Rh3BaB2 [P6/mmm, #191]
functional: PBEsol
remark: without LO-TO splitting
ω_max(Γ): 555 cm-1